Computed values

1. Hf<sub>3</sub>ZrC<sub>4</sub> (P-6m2, hexagonal): PBEsol resistivity from phonons at 300 K (in the basal plane) 14.36 μΩ cm, resistivity from phonons at 300 K (along c) 10.07 μΩ cm, electron-phonon coupling constant λ 0.221, electrons' mean free path at 300 K 19.24 nm
2. LaPtPdAu (Pmmm, orthorhombic): PBEsol+SOC density of states within about 0.2 eV of the Fermi level 0.280 states/eV per atom, mean Fermi velocity 4.591 10⁵ m/s
3. InGa5Sb6 (P-4m2): PET-MAD-S 1.6 (machine-learned potential) elastic constant C44 34.77 GPa, Poisson's ratio (Hill average) 0.260, Vickers hardness (empirical estimate) 4.043 GPa, longitudinal speed of sound in a polycrystal 3.866 km/s, transverse speed of sound in a polycrystal 2.201 km/s, elastic Debye temperature 234.7 K
4. BaLaNi<sub>2</sub>Bi<sub>2</sub> (P-3m1, trigonal): TPSS calculated band gap 0.00 eV
5. Sr2ScAgF8 (I4/mmm): PBEsol bulk modulus 83 GPa
6. Sr<sub>5</sub>Se<sub>4</sub>Te (I4/m, tetragonal): LDA (VWN) calculated band gap 1.96 eV
7. Ag2ZnTiTe4 (No. 82): PET-OMat-S (machine-learned potential) lowest optical phonon at the zone centre (negative if imaginary) 32.54 cm⁻¹
8. BaTa2P2 (I4/mmm): AM05 volume 21.3 Å³ per atom